Simulation summary

We ran r²SCAN on the (10-10) surface of KSnAs (P63mc) (14.2 Å film) and found that its WF is 3.4 eV.
We ran SCAN on B20 RuSi(0 0 1) surface (t$_{film}$ = 4.7 Å) (remark: doubtful: it includes the strain energy of another functional's geometry) and found that its γ$_{surf}$ is 2.2 J/m^2.